DFT results

Calculations on ScInAl₂O₆ in R3 (uniaxial strain ∥ [0001]: -4.5%) with WC yield an electron effective mass of 0.40 m_e.
Calculations on Li₂AsPS₆ in Cm (+1% equibiaxial strain in (100)) with GLLB-SC yield an electron effective mass of 2.56 m_e.
Calculations on GeSi3C4 in P3m1 (+1.5% uniaxial strain along [0001]) with DFT (PBEsol) yield an electron effective mass of 0.35 m_e.
Calculations on 8H-carborundum with DFT (PBE) yield an electron effective mass of 0.38 m_e. As measured, SiC (alpha, wurtzite, P63mc) has an electron mass of 0.6 m_e (300 K).
With PBEsol+D3, we obtain for MgB2Br8 in P-3m1 an electron effective mass of 0.54 m_e.
With DFT-LDA, we obtain for Ga₄Al₂SbPAs₄ in C2 (+2% equibiaxial strain in (001)) an electron effective mass of 0.04 m_e.
Calculations on rock-salt calcium monosulfide (+0.75% equibiaxial strain in (001)) with WC (remark: doubtful) yield an electron effective mass of 0.42 m_e.
Calculations on CuMnO2 in P-1 with r2SCAN meta-GGA yield an electron effective mass of 1.01 m_e.
With DFT (PBEsol), we obtain for KTl2AsO4 in I-42m an electron effective mass of 0.51 m_e.
Calculations on wurtzite tin monocarbide in P6₃mc (-0.75% equibiaxial strain in (0001)) with DFT (PBE) yield an electron effective mass of 0.09 m_e.
Calculations on ferroelectric sodium nitrite (uniaxial strain ∥ [010]: +1%) with PBE+D3 yield an electron effective mass of 3.03 m_e.
Calculations on Li₂Sr₆SbAsO₁₂ in R-3 with DFT (PBEsol) yield an electron effective mass of 0.43 m_e.
Calculations on BaCaMg₄P₄ in P2/m (+2% equibiaxial strain in (100)) with r2SCAN meta-GGA yield an electron effective mass of 0.38 m_e.
With WC, we obtain for In2AlPAs2 in P3m1 an electron effective mass of 0.04 m_e.
With DFT (PBE), we obtain for GaAlO₃ in R-3 (uniaxial strain ∥ [0001]: +2.4%) an electron effective mass of 0.31 m_e.
With PBE+U, we obtain for Pb₂HfTiO₆ in Pmm2 an electron effective mass of 0.33 m_e.
Calculations on Hf₃SnO₈ in Pmm2 with r2SCAN meta-GGA yield an electron effective mass of 0.47 m_e.
With DFT-LDA, we obtain for lithium indium disulfide in P3m1 an electron effective mass of 0.16 m_e.
Calculations on HfTi₃O₈ in Immm (+0.75% equibiaxial strain in (001)) with GFN1-xTB (tight binding) (remark: doubtful) yield an electron effective mass of 2.06 m_e.
With DFT (PBEsol), we obtain for PbSrHfTiO6 in F-43m (remark: doubtful) an electron effective mass of 0.67 m_e.
Calculations on SnSiO₄ in P2₁ (uniaxial strain ∥ [001]: -0.75%) with DFT (PBEsol) yield an electron effective mass of 0.59 m_e.
With r2SCAN meta-GGA, we obtain for TiSiC2 in R3m (+2% biaxial strain in the (0001) plane, other dimensions held) (remark: doubtful) an electron effective mass of 0.71 m_e.
With PBEsol+D3(BJ), we obtain for InAlSb₂ in P3m1 an electron effective mass of 0.03 m_e.
With GLLB-SC, we obtain for Hf3Si3N8 in R3 (remark: doubtful) an electron effective mass of 1.09 m_e.
With r2SCAN meta-GGA, we obtain for LiNbO2 in P63/mmc (at 4.5 GPa) an electron effective mass of 1.62 m_e.
With PBE+D3(BJ), we obtain for MoSSe in P3m1 (+1.5% equibiaxial strain in (0001)) an electron effective mass of 0.59 m_e.
Calculations on Sr₂ZrTiO₆ in P4/mmm with SCAN (remark: doubtful) yield an electron effective mass of 0.73 m_e.
Calculations on CdHgPBr in Pmm2 (at 8 GPa) with DFT (PBEsol) yield an electron effective mass of 0.20 m_e.
Calculations on Zn₄HgTe₅ in Imm2 with DFT (PBE) yield an electron effective mass of 0.05 m_e.
Calculations on InGaAl2N4 in P-6m2 (at 2 GPa) with r2SCAN meta-GGA yield an electron effective mass of 0.20 m_e.
Calculations on α-trigermanium tetranitride (+2% equibiaxial strain in (0001)) with DFT (PBEsol) yield an electron effective mass of 0.24 m_e.
Calculations on GeSiS₄ in I-4 with DFT (PBEsol) yield an electron effective mass of 0.79 m_e.